{"formula": "diffusion of the Si self-interstitial along the (211) twin boundary in C11b WSi2", "xc": "r²SCAN", "remark": "not checked against measurements", "migration barrier in the easiest direction minus the bulk's, plus the segregation energy [eV]": -3.32}